DFT results

Task: estimate the GGA-PBE result for calcium diantimonide [No. 63].
Answer: average DOS within approximately ±0.2 eV of the Fermi level 0.282 states/eV per atom